Computed values

[r²SCAN+rVV10] ZnNiSb2S5 in P3m1: volumetric mass density = 4.56 g/cm³, E_hull (compound itself excluded from the hull) = 99 meV per atom, cohesive energy (E_coh) = 3.47 eV per atom, D(EF) = 0.19 per eV per atom